{"compound": "Pd8As2P", "space_group": "C2/m, #12", "method": "PET-MAD-S 1.6 (machine-learned potential)", "cell volume per atom [Å3/atom]": 15.1}
{"compound": "1T-TiSe2", "space_group": "P-3m1, #164", "system": "Pb_{Ti}, 1 out of 9", "method": "HSE06", "electronic DOS in a window of about ±0.4 eV centered on the Fermi energy [states/eV per atom]": 0.165}
{"compound": "h-GaTe", "system": "Co_{Te}, 1 out of 16", "method": "r2SCAN+D3(BJ)", "calculated highest occupied to lowest unoccupied eigenvalue gap [eV]": 0.000}
{"compound": "LiNb3O8 (lithium niobium oxide)", "space_group": "Cm, #8", "system": "Pb_{Li}, 1 out of 4", "method": "HSE06", "remark": "doubtful: it includes the strain energy of another functional's geometry", "energy of substitution [eV]": 3.65}